Zn2YCaGe2 (P-3m1) | GGA-PBEsol | DOS within ~0.2 eV of EF: 0.381 states/eV per atom | G_Hill: 45.75 GPa | E_Hill: 111.9 GPa | elastic stiffness constant C11: 168.7 GPa | elastic stiffness constant C12: 39.74 GPa | elastic stiffness constant C13: 41.13 GPa
Ti5In (P-6m2), under 10 GPa | GGA-PBEsol | DOS within ~0.2 eV of EF: 0.956 states/eV per atom
Mo3Ti3Si4 (Amm2) | SCAN | DOS within ~0.2 eV of EF: 0.664 states/eV per atom
AgSr2 (I4/mmm) | LDA (remark: doubtful) | DOS within ~0.2 eV of EF: 0.910 states/eV per atom
Ti3Mo3Ge2Si (P-62m), -1% uniaxial strain along [0001] | LAK | DOS within ~0.2 eV of EF: 0.732 states/eV per atom | E_strain: 1.135 meV/atom | uniaxial stress (tension positive): -2.172 GPa
Cu2Te2S (C2/m), (001) plane strained biaxially by -1.5% | HSE06 | DOS within ~0.2 eV of EF: 0.270 states/eV per atom | E_strain: 1.769 meV/atom | average in-plane normal stress (+ tensile, − compressive): -0.835 GPa
NiPtMoTi (Pmmm), constrained to the VMoPtNi lattice | LDA | DOS within ~0.2 eV of EF: 0.723 states/eV per atom | mean magnitude of the group velocity on the Fermi surface: 4.196 10⁵ m/s | largest on-site spin moment: 0.000 μB
CuZr6Si2 (P-62m) | GGA-PBEsol (remark: doubtful: the average over energy may be far from the value at the Fermi level itself, and can even change the other way) | DOS within ~0.2 eV of EF: 1.089 states/eV per atom
Ga3AgSc2 (P3m1) | r2SCAN+rVV10 | DOS within ~0.2 eV of EF: 0.249 states/eV per atom
PtRh3Mo4 (Cmm2) | GGA-PBEsol | DOS within ~0.2 eV of EF: 0.617 states/eV per atom | G_Hill: 166.2 GPa | E_Hill: 420.7 GPa | Poisson's ratio νH in the Hill approximation: 0.266 | longitudinal acoustic velocity (polycrystalline average): 6.380 km/s | polycrystalline transverse sound velocity: 3.603 km/s
Al3Ru4W (I4/mmm), uniaxial strain ε = -1.5% along [100] | rev-vdW-DF2 | DOS within ~0.2 eV of EF: 0.325 states/eV per atom
TaW2S4 (C2/m), on the lattice of VW2S4 | optB88-vdW | DOS within ~0.2 eV of EF: 0.562 states/eV per atom
Zr2SSeTe2 (P3m1), +1% uniaxial strain along [11-20] | rev-vdW-DF2 | DOS within ~0.2 eV of EF: 0.235 states/eV per atom | E_strain: 0.613 meV/atom | uniaxial stress (tension positive): 0.803 GPa
AlCu2CaS4 (I-42m) | r²SCAN (remark: doubtful: the average over energy may be far from the value at the Fermi level itself, and can even change the other way) | DOS within ~0.2 eV of EF: 0.389 states/eV per atom
Ca2HfZrSbP3 (Pm), +0.5% biaxial strain in the (001) plane | r²SCAN | DOS within ~0.2 eV of EF: 0.136 states/eV per atom | E_strain: 0.505 meV/atom | average in-plane normal stress (+ tensile, − compressive): 0.698 GPa
AgAuCaLa (F-43m), constrained to the SrCaAuAg lattice | GGA-PBEsol | DOS within ~0.2 eV of EF: 0.752 states/eV per atom | mean magnitude of the group velocity on the Fermi surface: 4.438 10⁵ m/s | direction-averaged Drude plasma frequency: 4.481 eV | direction-averaged ρλ: 12.84 10⁻¹⁶ Ω m²
Al3VZr2 (R-3m), [0001] axis strained by +2.4%, remaining dimensions unchanged | HSE12s | DOS within ~0.2 eV of EF: 0.424 states/eV per atom | DOS spin polarization near EF: 23.65 % | largest on-site spin moment: 2.334 μB | E_strain: 7.343 meV/atom | uniaxial stress (tension positive): 5.212 GPa
GaRuV (I4mm) | HSE03 | DOS within ~0.2 eV of EF: 0.327 states/eV per atom | mean magnitude of the group velocity on the Fermi surface: 4.060 10⁵ m/s
beta-Cu3Ti, uniaxial strain ε = -3% along [010] | GGA-PBEsol | DOS within ~0.2 eV of EF: 0.664 states/eV per atom | E_strain: 5.465 meV/atom | uniaxial stress (tension positive): -4.897 GPa
CdZnAgTi (P4mm) | HISS | DOS within ~0.2 eV of EF: 0.503 states/eV per atom | mean magnitude of the group velocity on the Fermi surface: 5.456 10⁵ m/s
Al2CuTa (P4/mmm), constrained to the TaCuGa2 lattice | MS1 | DOS within ~0.2 eV of EF: 0.259 states/eV per atom | mean magnitude of the group velocity on the Fermi surface: 6.548 10⁵ m/s
2H-VTe2 (P63/mmc) | rVV10 | DOS within ~0.2 eV of EF: 0.332 states/eV per atom | DOS spin polarization near EF: -41.52 % | largest on-site spin moment: 1.011 μB
Ti2VHfN4 (Pmm2) | r²SCAN | DOS within ~0.2 eV of EF: 0.539 states/eV per atom
Au5Sr (P6/mmm) | BEEF-vdW (remark: doubtful) | DOS within ~0.2 eV of EF: 0.377 states/eV per atom